Within DFT-HSE06, the vacancy–arsenic complex (VGa–AsGa) in gallium(III) arsenide (net spin moment: 0 μB for charge -1, 1 μB for charge -2) (remark: such barriers missed their lab check, and real ones can be far lower) is found to have a classical capture barrier from the configuration-coordinate curves (electron capture at charge -1) of 0.00 eV, a Marcus capture barrier (electron capture at charge -1) of 0.00 eV and a Marcus capture barrier (hole capture at charge -2) of 1.86 eV.
One triplet O2 molecule in amorphous SiOₓ with x = 1.5 (modelled as Si44O66) (at one cell's bottleneck, in a ring of 7 Si and 5 O atoms, centred 1.99 Å from the nearest atom of the undisturbed glass, closest contact O to O 2.43 Å, at the transition state) was studied in r2SCAN+rVV10 (remark: the glass is a bond-switching model; the search can miss sites where the gas takes an electron or reacts), where its Bader charge of the molecule equals -0.06 e, its share of the free molecule's spin that stays on it equals 0.97, its bond length in the molecule equals 1.228 Å, its largest displacement of an atom of the glass equals 0.46 Å and its strain energy of the glass equals 0.43 eV.
Within DFT-HSE06, lead incorporated on the gallium sublattice (PbGa) in luzonite Ga3AlAs4 in P-43m (alloy with an ordered atomic arrangement) (remark: this method missed its lab check on levels) is found to have a zero phonon line (hole capture at charge 0) of 1.35 eV, a relaxation energy (hole capture at charge 0) of 0.18 eV, a mean phonon energy (hole capture at charge 0) of 26 meV, a lower bound on the Huang Rhys factor (hole capture at charge 0) of 7.0, a classical barrier to nonradiative capture (hole capture at charge 0) of 1.90 eV and an emission peak if radiative (hole capture at charge 0) of 1.17 eV.
An ordered monolayer of the carboxylic acid C7HF5O2 (R-COOH → RCOO* + H*, R = pentafluorophenyl, H* on a surface anion) on adsorbate-free monoclinic HfO2(001) surface (3.79 molecules per square nanometre, with 2 in the computational cell) was studied in optB88-vdW on rev-vdW-DF2 geometries (remark: not checked against measurements; the surface may rebuild to a lower form; includes a rearrangement of the surface), where its reaction energy per molecule (from the uncoated surface and the gas, negative if favourable) equals -3.13 eV.
An O atom (bonded to 3 La at 2.26 to 2.37 Å; 3.8 Å from the defect's centre; 6.2 Å into the amorphous La2O3 from the interface) at an O vacancy (charge +1; spin moment 1 μB; 3.5 Å into the amorphous La2O3 from the interface) in a stack of amorphous La2O3 on an amorphous HfO2 substrate was studied in HSE06 ΔSCF (remark: atoms' shifts narrowly missed their lab check; one small model of the interface; the mean of any spin-split line), where its core-level O 1s binding-energy shift (relative to the same atom without the defect) equals 0.03 eV.
Si migration by the vacancy mechanism in NbC in Fm-3m (on Nb's site, paired with a vacancy of Nb) was studied in optB86b-vdW on r2SCAN geometries (remark: not checked against measurements), where its solute-vacancy binding energy (positive if they attract) equals 0.02 eV.
GaAs (F-43m) with a substitutional tin concentration of 1.4×10²¹ cm⁻³ (6.25% of the arsenic sublattice) (periodic charge-neutral doping, pristine r2SCAN lattice constants, SOC not included) was studied in LAK on r2SCAN geometries (remark: not checked against measurements), where its shift on doping of the lowest level into which the valence band edge splits equals -0.663 eV, its spectral weight of the lowest level into which the valence band edge splits equals 20 %, its shift on doping of the second-lowest level into which the valence band edge splits equals 0.387 eV and its spectral weight of the second-lowest level into which the valence band edge splits equals 78 %.
An O atom (bonded to 3 In; to 3 In and 1 Ga without the defect; 2.96 Å from the defect) at an O vacancy holding one H (charge -1; as H on metal; the missing O was bonded to 4 In; nearest metals In at 2.0 Å, In at 2.1 Å, In at 2.3 Å, In at 2.4 Å and In at 3.8 Å) in non-crystalline In-Ga oxide of metal composition In:Ga = 1:1 was studied in DFT-r2SCAN (remark: such values missed their lab check; a learned potential made the glass; it may ionize in a larger cell; metals trap two of the electrons, and in HSE06 such forms are almost never as stable as charge +1), where its quadrupole coupling C_Q of ¹⁷O equals 1.98 MHz and its field-gradient asymmetry η equals 0.63.